O-precovered W(110) (θ = 0.5 ML, threefold hollows, 2×1 structure), reaction O-[C3H9Si]* + Hf(NMe2)4 → O-Hf(NMe2)3* + [C3H9Si]NMe2 (Hf(NMe2)4 = tetrakis(dimethylamido)hafnium) at a full inhibitor layer of (dimethylamino)trimethylsilane (bound by SiMe3(NMe2) → SiC3H9* + C2H6N*; 1.2 per nm²), lateral cell area 1.70 nm², under 10 Pa of gas by transition-state theory on r2SCAN+rVV10 (remark: not checked against measurements; from a constrained structure, not a true saddle; with estimated vibrations) => log10 of the attempt frequency for reaction from the adsorbed state in s⁻¹ at 250 °C 8.1